First-principles data

* initially clean MgO(100) with 8.5 adsorbed HCl molecules per nm², simulation cell with a 1.41 nm² cross-section parallel to the surface: RPBE//r2SCAN+rVV10 (remark: a rebuilt layer, which a real surface needn't reach) shift of the vacuum level from the unmodified surface (against the potential deep in the slab) 1.91 eV